* 4H-SiC (space group P63mc), Hg on Si's site, 4H polytype, charge +1, spin 3/2, on the hexagonal site of Si, about C3v symmetry, nucleus: C with 4 Si at 1.88 to 1.89 Å, 2.88 Å from the atom with the most spin, mean of 6 alike: r2SCAN on HSE06 geometries (remark: in a test radical the isotropic part was over 25% off the all-electron value) isotropic HFCC for ¹³C 4.53 MHz, b(¹³C) (where A∥ = a + 2b) 1.65 MHz